Crystal; Space group; Theory; Result
Sr2GaSi; Amm2; r2SCAN; "elastic constant (C44) 28.2 GPa; elastic constant (C55) 28.8 GPa; elastic constant (C66) 40.0 GPa"
Eu(SCN)2; C2/c; r2SCAN; elastic constant (C46) -6.3 GPa
wollastonite (CaSiO3); P-1; r2SCAN; "elastic constant (C24) 3.1 GPa; elastic constant (C25) -2.3 GPa; elastic constant (C26) 2.5 GPa; elastic constant (C34) 3.6 GPa; elastic constant (C35) 11.4 GPa; elastic constant (C36) 2.2 GPa"
C12H12CoN8; P2_1/c; r²SCAN+rVV10; elastic constant (C46) 1.3 GPa